Calculated properties

We ran DFT (r2SCAN) on ZrGe7 [Pmma] and found that its volume is 21.2 Å³/atom.
When ScVAsSe₂ [P2₁/m, no. 11] is calculated with r²SCAN+rVV10, the volume is 20.9 Å³/atom.